{"compound": "hexagonal Rh3BaB2(10-10) surface", "space_group": "P6/mmm, #191", "method": "DFT (PBE)", "work function [eV]": 2.40}